DFT results

ordered Mg0.5Zn0.5Se (11-20) surface (#156), 4.1 Å thick layer | GGA-PBE | surface energy 0.29 J/m²
TiNiAl4 (Amm2), (010) surface, 7.8 Å film | GGA-PBEsol | surface energy 1.65 J/m²
ordered In0.5Ga0.5Sb (11-20) surface (#156), 11.1 Å thick layer | GGA-PBE (remark: doubtful: it includes the strain energy of another functional's geometry) | surface energy 0.30 J/m²
MnP-type ZrTe (001) surface, 14.0 Å thick layer | PET-OMAD-S (machine-learned potential) | surface energy 1.09 J/m²
LiH (110) surface (#225), 4.2 Å thick layer | GGA-PBE | surface energy 0.77 J/m²
antifluorite Mg2Ge (Fm-3m), (111) surface, 7.3 Å film | PET-OMAD-S (machine-learned potential) | surface energy 0.64 J/m²
O1-LiTiS2 (10-10) surface, 8.8 Å thick layer | GGA-PBE (remark: doubtful: it includes the strain energy of another functional's geometry) | surface energy 0.53 J/m²
VNbCN (P3m1), (11-20) surface, 8.7 Å film | GGA-PBE (remark: doubtful: it includes the strain energy of another functional's geometry) | surface energy 2.74 J/m²